DFT results

- hexagonal TiNiGe in P-62m, hexagonal: DFT (LDA) (remark: doubtful: it includes the strain energy of another functional's geometry) E_form -0.72 eV atom⁻¹